double perovskite Sr2MgMoO6 (101) [I4/m, #87] (terminated by half a layer of Mg over O, from the bulk band edges) was studied in DFT-HSE06, where its electron affinity equals 1.69 eV.

Within DFT-HSE06, GeSe2 (010) [Fdd2, #43] (terminated by half a layer of Se over Se and Ge, from the bulk band edges) is found to have an electron affinity of 3.93 eV.

Within DFT-HSE06, Na3CoO3 (100) [P-1, #2] (terminated by Na over Co, from the bulk band edges) is found to have an electron affinity of 1.35 eV.

Tl2Zn(SO4)2·6H2O (100) [P2_1/c, #14] (terminated by O over O and TlH, from the bulk band edges) was studied in DFT-HSE06, where its electron affinity equals 1.58 eV.

Within DFT-r2SCAN, CaMnSi (001) [P4/nmm, #129] (terminated by Ca over Si, from the bulk band edges) is found to have an electron affinity of 2.16 eV.

Within DFT-HSE06, Cu2CdSnTe3Se (001) [Cm, #8] (terminated by half a layer of Cu over TeSe, from the bulk band edges) is found to have an electron affinity of 4.54 eV.

The (100) surface of Ba2ZnAsN [P21/m] (ending in BaN over Ba, from the bulk band edges) was studied in DFT-HSE06, where its electron affinity equals 0.92 eV.

AgMg2InSe4 (001) [Cm, #8] (terminated by Se over In, from the bulk band edges) was studied in DFT-HSE06, where its electron affinity equals 4.07 eV.

Y2MnCrO6 (111) [P2_1/c, #14] (terminated by O over 2 O, O and O, from the bulk band edges) was studied in r²SCAN+U, where its electron affinity equals 4.26 eV.

BaSr2O3 (10-10) [P-3m1, #164] (terminated by half a layer of BaO over SrO, from the bulk band edges) was studied in DFT-HSE06, where its electron affinity equals 0.23 eV.

The (010) surface of NaNiF3 [Pnma] (ending in NaF over F, from the bulk band edges) was studied in r²SCAN+U, where its electron affinity equals 1.49 eV.

Within DFT-r2SCAN, LaAuOSe (111) [Cmme, #67] (terminated by half a layer of Au over Se, from the bulk band edges) is found to have an electron affinity of 3.93 eV.

Within r²SCAN+rVV10, ordered Cd0.5Zn0.5Te (102) [I-42d, #122] (terminated by Te over Cd2Zn2Te2, from the bulk band edges) is found to have an electron affinity of 4.01 eV.

CrN (211) [Immm, #71] (terminated by N over Cr, from the bulk band edges) was studied in DFT-r2SCAN, where its electron affinity equals 4.58 eV.

Ca2MgMoO6 (10-1) [P2_1/c, #14] (terminated by O over O and O, from the bulk band edges) was studied in DFT-HSE06, where its electron affinity equals 3.83 eV.

When Y2O3 (Ia-3) is measured, the electron affinity is 1.84 eV. Within DFT-HSE06, Gd2S3-type Y2O3 (101) (terminated by Y over O, from the bulk band edges) is found to have an electron affinity of 1.06 eV.

Within DFT-HSE06, low clinoenstatite MgSiO3 (010) (terminated by half a layer of O over MgO, from the bulk band edges) is found to have an electron affinity of 1.78 eV.

Within r²SCAN+rVV10, the (001) surface of Ag2CdSiTe4 [I-42m] (ending in half a plane of Ag over 2 Te, from the bulk band edges) is found to have an electron affinity of 4.15 eV.

Within DFT-HSE06, CaSi2O5 (100) [P-1, #2] (terminated by O over Si, O and O, from the bulk band edges) is found to have an electron affinity of 1.18 eV.

The (110) surface of BaLa2PtO5 [P4/mbm] (ending in half a plane of Ba2O2 over La, from the bulk band edges) was studied in DFT-r2SCAN, where its electron affinity equals -0.15 eV.

Within DFT-r2SCAN, the (100) surface of CsSO3F [P21/c] (ending in F over O, from the bulk band edges) is found to have an electron affinity of 0.97 eV.

Within DFT-r2SCAN, Ho3CuSiS7 (11-20) [P6_3, #173] (terminated by Ho (out of HoS) over Ho, S (out of HoS) and S, from the bulk band edges) (remark: 4f levels left out) is found to have an electron affinity of 2.21 eV.

Within r²SCAN+rVV10, ordered InAs0.875P0.125 (110) [F-43m, #216] (terminated by In4As3P over In4As4, from the bulk band edges) is found to have an electron affinity of 4.89 eV.

Lu2Si2O7 (100) [P4_32_12, #96] (terminated by O (out of LuSiO2) over half a layer of O, half a layer of O and LuSiO, from the bulk band edges) was studied in DFT-r2SCAN, where its electron affinity equals 2.59 eV.